DFT results

bare (110) surface of RuO2, ordered monolayer of the sulfonic acid C6H6O3S (R-SO3H → RSO3* + H*, R = phenyl, H* on a surface anion) / rev-vdW-DF2 (remark: not checked against measurements; r2SCAN+rVV10's magnetism here may be an artefact; a small difference, which magnifies errors; at one density or more, without spin, though the layer may be magnetic) / energy change per molecule added on taking the packing density from 2.55 to 3.40 per nm² (negative if energy is released) -1.3 eV
bare Pt(111), ordered monolayer of the carboxylic acid C13H23F3O2 (R-COOH → RCOO* + ½ H2, R = 12,12,12-trifluorododecyl) / optB88-vdW on rev-vdW-DF2 geometries (remark: not checked against measurements; a small difference, which magnifies errors) / energy change per molecule added on taking the packing density from 3.75 to 4.28 per nm² (negative if energy is released) -1.6 eV / energy change per molecule added on taking the packing density from 4.28 to 5.00 per nm² (negative if energy is released) -1.5 eV
rutile GeO2, clean (110) surface, ordered monolayer of the amine C12H27N (R-NH2 → RNH2*, R = dodecyl) / r2SCAN+rVV10 on rev-vdW-DF2 geometries (remark: not checked against measurements; sensitive to the slab's thickness; a small difference, which magnifies errors; at one density or more, not every molecule is bonded to the surface) / energy change per molecule added on taking the packing density from 3.74 to 4.20 per nm² (negative if energy is released) -1.0 eV
bare Rh(111), ordered monolayer of the phosphonic acid C6H7O3P (R-PO(OH)2 → RPO3* + H2, R = phenyl) / rev-vdW-DF2 (remark: not checked against measurements; a small difference, which magnifies errors) / energy change per molecule added on taking the packing density from 3.22 to 4.02 per nm² (negative if energy is released) -1.5 eV / energy change per molecule added on taking the packing density from 4.02 to 4.60 per nm² (negative if energy is released) -0.7 eV
bare (110) surface of RuAl, ordered monolayer of the phosphonic acid C11H23O3P (R-PO(OH)2 → RPO3H* + ½ H2, R = undec-10-enyl) / BEEF-vdW on rev-vdW-DF2 geometries (remark: not checked against measurements; r2SCAN+rVV10's magnetism here may be an artefact; a small difference, which magnifies errors) / energy change per molecule added on taking the packing density from 3.19 to 3.99 per nm² (negative if energy is released) -1.1 eV
rutile SnO2, clean (110) surface, ordered monolayer of the alcohol C12H26O (R-OH → RO* + H*, R = dodecyl, H* on a surface anion) / r2SCAN+rVV10 on rev-vdW-DF2 geometries (remark: not checked against measurements; sensitive to the slab's thickness; a small difference, which magnifies errors; at one density or more, protons moved, so the layer isn't quite the equation's product) / energy change per molecule added on taking the packing density from 3.11 to 4.66 per nm² (negative if energy is released) -1.7 eV
bare (10-10) surface of AlN, ordered monolayer of the carboxylic acid C12H24O3 (R-COOH → RCOO* + H*, R = 11-hydroxyundecyl, H* on a surface anion) / r2SCAN+rVV10 on rev-vdW-DF2 geometries (remark: not checked against measurements; a small difference, which magnifies errors) / energy change per molecule added on taking the packing density from 2.59 to 3.24 per nm² (negative if energy is released) -5.8 eV / energy change per molecule added on taking the packing density from 3.24 to 4.32 per nm² (negative if energy is released) -3.8 eV
clean β-Ga2O3(010), ordered monolayer of the alcohol C10H5F17O (R-OH → RO* + H*, R = 1H,1H,2H,2H-perfluorodecyl, H* on a surface anion) / rev-vdW-DF2 (remark: not checked against measurements; the uncoated surface has a lower, rebuilt form; a small difference, which magnifies errors; at one density or more, includes a rearrangement of the surface) / energy change per molecule added on taking the packing density from 1.46 to 2.91 per nm² (negative if energy is released) -2.2 eV
bare Ti(0001) substrate, ordered monolayer of the thiol C4H10S (R-SH → RS* + ½ H2, R = butyl) / r2SCAN+rVV10 on rev-vdW-DF2 geometries (remark: not checked against measurements; r2SCAN+rVV10's magnetism here may be an artefact; a small difference, which magnifies errors; at one density or more, without spin, though the layer may be magnetic) / energy change per molecule added on taking the packing density from 3.85 to 4.49 per nm² (negative if energy is released) -2.0 eV / energy change per molecule added on taking the packing density from 4.49 to 5.39 per nm² (negative if energy is released) -3.5 eV
bare wurtzite ZnO(10-10), ordered monolayer of the alcohol C8H18O (R-OH → RO* + H*, R = octyl, H* on a surface anion) / optB88-vdW on rev-vdW-DF2 geometries (remark: not checked against measurements; a small difference, which magnifies errors; at one density or more, protons moved, so the layer isn't quite the equation's product) / energy change per molecule added on taking the packing density from 2.98 to 3.98 per nm² (negative if energy is released) -2.3 eV / energy change per molecule added on taking the packing density from 3.98 to 4.47 per nm² (negative if energy is released) -2.2 eV
bare Re(0001) substrate, ordered monolayer of the amine C6H7N (R-NH2 → RNH2*, R = phenyl) / r2SCAN+rVV10 on rev-vdW-DF2 geometries (remark: not checked against measurements; a small difference, which magnifies errors; at one density or more, not every molecule is bonded to the surface) / energy change per molecule added on taking the packing density from 4.36 to 5.08 per nm² (negative if energy is released) -0.1 eV
bare (100) surface of MgO, ordered monolayer of the thiol C6H6S (R-SH → RS* + H*, R = phenyl, H* on a surface anion) / r2SCAN+rVV10 on rev-vdW-DF2 geometries (remark: not checked against measurements; a small difference, which magnifies errors; at one density or more, protons moved, so the layer isn't quite the equation's product) / energy change per molecule added on taking the packing density from 3.25 to 3.79 per nm² (negative if energy is released) -0.8 eV / energy change per molecule added on taking the packing density from 3.79 to 4.55 per nm² (negative if energy is released) -1.0 eV